crystal & symmetry & case & method & remark & result \\
\hline
zinc-blende SiGe & F-43m & interstitial H, an ordered alloy, charge 0, spin 1/2, about C3v symmetry, nucleus: Si with 1 H at 1.58 Å and 4 Ge at 2.39 to 2.75 Å, 2.75 Å from the atom with the most spin & PBEsol on HSE06 geometries & this charge is never the stable one; probably depends on the cell's size; sensitive to the k-mesh & Voronoi atomic spin population ρ 0.021 electrons \\
*CH2CCHCCH → *CHCCHCCH + *H over Mo(110) & - & - & harmonic transition-state theory on rev-vdW-DF2 & this method missed its lab check on barriers & lg(k_fwd/s⁻¹) at 200 °C 11.8; lg(k_fwd/s⁻¹) at 300 °C 12.1; lg(k_fwd/s⁻¹) at 400 °C 12.3; log10 of the reverse reaction rate per site in s⁻¹ at unit coverages and 300 °C 5.1; log10 of the reaction probability per gas-surface collision at 300 °C 0.0 \\
ZB InP & - & erbium dopant on an indium site, zero net charge & HSE06 (partly with r2SCAN force constants) + T-matrix and Boltzmann transport & the same calculation in r2SCAN missed its lab check & lattice contribution to the thermal conductivity at room temperature with 1 × 10¹⁷ defects per cm³ 71.2 W/mK; lattice component of the thermal conductivity at room temperature with 1 × 10¹⁸ defects per cm³ 67.3 W/mK; lattice heat conductivity for 1 × 10¹⁹ defects per cubic centimeter at room temperature 50.3 W/mK; lattice thermal conductivity at room temperature for a defect concentration of 1 × 10²⁰ cm⁻³ 28.2 W/mK; κ_lat(300 K) at a defect concentration of 1×10²¹ cm⁻³ 12.4 W/mK \\
SiH adsorbed on Ru(0001) with an F precoverage of 11.8 nm⁻² & - & lateral cell area: 1.02 nm² & rev-vdW-DF2 & an adsorbed state may be short-lived & d_min(Si–Ru), adsorbate Si to surface Ru 2.35 Å; length of the Si–H bond in the adsorbed state 1.49 Å \\
monoclinic hafnia & No. 14 & Os_Hf, N↑ − N↓ equivalent to 1 μB at q = +3 and 2 μB at q = +2 & DFT-HSE06 & - & generalized coordinate change ΔQ, charge states +3/+2 2.16 amu^½ Å; maximum atomic displacement between charge states +3 and +2 0.11 Å \\
CaAg & Cmcm & (100) top surface, current along [001], single crystal with fully diffuse surfaces & r2SCAN + a Boltzmann size-effect model & not checked against measurements; its bulk resistivity comes from a calculation that missed its lab check & 295 K resistivity of a 5 nm-thick film 12.6 micro-ohm cm; 295 K resistivity of a 10 nm-thick film 10.2 micro-ohm cm; 295 K resistivity of a 20 nm-thick film 8.87 micro-ohm cm \\
H_i in a-Ga-Zn-O (Ga:Zn = 1:1) & - & 162-atom cell, configuration 3 & r2SCAN + transition-state theory & a learned potential made the glass; not checked against measurements & isotope ratio of diffusion coefficients DH/DD at T = 100 °C 1.9; isotope ratio of diffusion coefficients DH/DD at T = 200 °C 1.7; isotope ratio of diffusion coefficients DH/DD at T = 300 °C 1.6; isotope ratio of diffusion coefficients DH/DD at T = 400 °C 1.5 \\
gas-phase ion-pair formation e⁻ + SiMe2(tBu) → SiMe2⁻ + tBu⁺ + e⁻ & - & - & ωB97M-V//ωB97X-D3(BJ) & not checked against measurements & thermodynamic threshold (T = 0 K) 8.44 eV \\
diamond cubic Si & Fd-3m & Ge on Si's site next to a vacancy of Si, net spin 1 μB at charge -1 and 0 μB at charge -2, in a metastable form at charge -1 & DFT-r2SCAN & one charge would lose its carrier to a band; such energies were too low in their lab check & Franck-Condon photoionization energy for electron release from charge -2 0.18 eV; vertical emission energy for radiative hole capture at charge state -2 0.59 eV \\
the second transition state in the aqueous cleavage of the Hf-O bond of Hf(OH)3-OTi(OH)3 (a cluster model of doped or mixed HfO2) by HF with H3O⁺ & - & 3 further explicit waters, etchant at 1 mol/L, its parts already together, a path on which the metal first binds the new group; at this point: 2 H transfers & ωB97M-V/SMD//B3LYP-D4 & - & Hf–O(leaving group) Wiberg bond index 0.45; net atomic charge of the hafnium centre from intrinsic atomic orbitals 1.76 e; q_IAO(leaving O) -0.79 e \\
quartz (silicon dioxide) & No. 154 & Y_Si, spin-1/2 center with charge 0 and roughly C1 symmetry & r2SCAN on HSE06 geometries & - & spin population summed over all O atoms 1.01 electrons; spin population summed over all Si atoms -0.01 electrons; spin population summed over all Y atoms -0.01 electrons \\
gas-phase ion-pair formation e⁻ + Si(OH)(OEt)2 → Si(OH)(OEt)⁺ + OEt⁻ + e⁻ & - & - & ωB97M-V//ωB97X-D3(BJ) & not checked against measurements & thermodynamic threshold (T = 0 K) 9.74 eV \\
Ar–Br pair (neutral atoms, isolated) & - & lowest-energy state found, zero impact parameter, as a function of c.m. collision energy & scalar-relativistic LDA & not checked against measurements & classical turning point at 1000 eV 0.531 Å; classical turning point at 3000 eV 0.3572 Å \\
an O vacancy in amorphous In-Ga-Zn oxide (In:Ga:Zn = 3:1:1) & - & mean over samples & HSE06 + transition-state theory with r2SCAN prefactors & a learned potential made the glass; not checked against measurements & log10 D (cm²/s) at 100 °C, q = +2 -19.3; log10 D (cm²/s) at 200 °C, q = +2 -15.5; log10 D (cm²/s) at 300 °C, q = +2 -13.0; log10 D (cm²/s) at 400 °C, q = +2 -11.3 \\
titanium disilicide & No. 70 & C atoms randomly occupying interstitial sites, N_defects/N_sites = 6.2/100 & r2SCAN on PBEsol geometries & a cell changed shape, which a film might not allow & approximate Ti share of the projected DOS at the Fermi level 80 %; approximate Si share of the projected DOS at the Fermi level 17 %; approximate C share of the projected DOS at the Fermi level 3 % \\
reaction Al(acac)(CH3)* → Al(acac)* + CH3* on Al/Co-terminated CoAl(110) & - & acac: acetylacetonate & rev-vdW-DF2 & this method puts whole depositions too far uphill; the program warned about an electronic state & ΔE_rxn (species adsorbed separately) 0.13 eV \\
amorphous InGaZnO4 & - & Zn atom (bonded to 5 O at 1.91 to 2.13 Å), defect-free, quenched sample 6 & LAK on r2SCAN geometries & such values missed their lab check; a learned potential made the glass & C_Q (e²qQ/h) of ⁶⁷Zn 19.2 MHz \\
SiC (polytype 3C, space group F-43m, dopant Sn, C-site dopant occupancy 3.12%, concentration 1.5×10²¹ cm⁻³) & - & neutral dopants on a regular lattice, r2SCAN cell of the dopant-free crystal, SOC off & DFT-r2SCAN & not checked against measurements & electron–dopant scattering potential (rms matrix element × cell volume) for states 1.44 Å⁻¹ apart and 0.00 eV from the band edge 92 eV Å³ \\
free-standing wurtzite (P6_3mc) AlN(11-20) slab with 16 cation layers & - & adsorbate-free & r2SCAN+rVV10 & not checked against measurements & effective coordination number (ECN) in cation layer 1 from the surface, top and bottom averaged 3.0; effective coordination number (ECN) in cation layer 2 from the surface, top and bottom averaged 4.0; effective coordination number (ECN) in cation layer 3 from the surface, top and bottom averaged 4.0; effective coordination number (ECN) in cation layer 4 from the surface, top and bottom averaged 4.0; effective coordination number (ECN) in cation layer 5 from the surface, top and bottom averaged 4.0; effective coordination number (ECN) in cation layer 6 from the surface, top and bottom averaged 4.0 \\
CH3NHCHCH2 on the Co/Si-terminated (100) surface of CoSi & - & - & rev-vdW-DF2 & this method missed its lab check on binding energies & Gibbs free energy change on adsorption (harmonic) at 200 °C and 10 Pa -0.37 eV; Gibbs free energy change on adsorption (harmonic) at 300 °C and 10 Pa -0.08 eV; Gibbs free energy change on adsorption (harmonic) at 400 °C and 10 Pa 0.21 eV \\
4H-SiC & P63mc & C on Si's site next to Ti on Si's site, 4H polytype, charge 0, C1 symmetry & DFT-r2SCAN & the defect has a further local mode, which wasn't calculated & interatomic distance d_C–C from the defect C, averaged over 3 adjacent C atoms 1.658 Å; net μ_spin 0 μB \\
calcium fluoride & No. 225 & N_F, optimal growth conditions for doping, N at -1.03 eV and F at -5.82 eV on a chemical-potential scale where the pure elements are 0 & r2SCAN with HSE06 band edges & not checked against measurements & E_f(q = +2, EF = E_VBM) -1.26 eV; E_f(q = +1, EF = E_VBM) 0.85 eV; E_f(q = 0, EF = E_VBM) 4.03 eV; E_f(q = -1, EF = E_VBM) 9.70 eV; E_f(q = -2, EF = E_VBM) 16.93 eV; ΔHf (EF = E_VBM + Eg/2) 4.03 eV \\
gaseous SnCl2(AsH3) & - & name: (arsine)dichlorotin & ωB97M-V//ωB97X-D3(BJ) & - & energy change of the cation on relaxation from the neutral geometry -0.49 eV; anion relaxation energy, E(relaxed) − E(at neutral geometry), for an anion in loosely bound fragments -1.00 eV \\
ferroelectric LN & No. 161 & Ru_i & DFT-r2SCAN & - & distance between Ru and its nearest neighbor O in the +6 charge state 1.82 Å; distance between Ru and its nearest neighbor O in the 0 charge state 2.04 Å \\
orthorhombic germanium monoselenide & - & Zn_Ge & r2SCAN+rVV10 with HSE06 band edges & a charge may not be stable & upper limit of the stable charge-state range 0.00 e; lowest stable charge state q -2 e \\
gaseous Si(CF3)⁻ & - & triplet, anion of: (trifluoromethyl)silicon & B2GP-PLYP-D3(BJ)//ωB97X-D3(BJ) & the singlet is spin-contaminated, so the true gap is probably about twice this & relative electronic energy of the singlet (triplet = 0) 0.24 eV \\
*CH3CHC(O)CHCHCHCH → *CH2CHC(O)CHCHCHCH + *H over Ni(111) & - & - & optB88-vdW//rev-vdW-DF2 & not checked against measurements; close to its periodic image, so may depend on the cell's size & ΔE_rxn (species adsorbed separately) -0.17 eV \\
beta-silicon nitride & - & O_i-Vac_Si complex, charge -3, spin 1/2, about Cs symmetry, nucleus: N with 2 Si at 1.61 to 1.62 Å, 2.71 Å from the atom with the most spin, mean of 2 alike & r2SCAN on HSE06 geometries & - & quadrupolar coupling constant CQ for nitrogen-14 0.97 MHz; Voronoi atomic spin population ρ 0.023 electrons \\
wurtzite gallium(III) nitride & - & Vac_Ga-Sc_Ga complex, N↑ − N↓ equivalent to 1 μB at q = -2 and 0 μB at q = -3 & DFT-r2SCAN & such values missed their lab check & PL FWHM (0 K, hole capture, initial charge -3) 0.30 eV \\
fourth transition state in the aqueous cleavage of the Si-Ge bond of Si(GeH3)2(OH)-GeH3 (a cluster model of SiGe) by water & - & 3 further explicit waters, in pure water, associative path; at this point: H transfer & B3LYP-D4/C-PCM & - & silicon–germanium separation along the bond to the leaving group 4.566 Å; abs(ν_imag) 748 cm⁻¹ \\
clean Si(001)-2×1, with one Sb atom just under the site & - & reaction SiH4(g) → SiH3* + H* (dissociative adsorption) at the two atoms of one dimer (bare Si and bare Si), 2.36 nm² cell & RPBE//r2SCAN+rVV10 & not checked against measurements & adsorption energy before reaction (negative if bound) 0.05 eV; reaction energy with the separated reactants as the zero of energy, to the product -1.45 eV \\
Zr-Al compound Zr2Al3 & No. 43 & r²SCAN geometry, c < a < b setting & r2SCAN with spin–orbit coupling + Boltzmann transport with a constant mean free path & the same calculation in r2SCAN missed its lab check; so anisotropic that a polycrystal's value can lie far from the mean & ordinary low-field Hall coefficient RH for B ∥ a at 295 K (negative for electrons) 4.70 ×10⁻¹⁰ m³/C; ordinary Hall effect (OHE) coefficient in a weak b-axis magnetic field at 295 K (negative for electrons) 2.52 ×10⁻¹⁰ m³/C; low-field ordinary Hall coeff. (295 K, B ∥ c, n-type negative) 6.67 ×10⁻¹⁰ m³/C; direction-averaged ordinary low-field Hall coefficient RH at 295 K (negative for electrons) 4.63 ×10⁻¹⁰ m³/C \\